Simulation summary

Calculations on CuAgGe2P2S2 (Pm) with hybrid DFT (HSE06) (remark: doubtful: it includes the strain energy of another functional's geometry) yield an energy of mixing ΔE_mix (reference states: CuGePS and AgGePS, both in space group R3m) of 18.83 meV per atom.